First-principles data

Crystal & Symmetry & Case & Functional & Conduction band minimum below the vacuum level [eV] \\
\hline
BeAgGaS3 & #2 & (100)-oriented surface, 9.7 Å film & LDA & 5.4 \\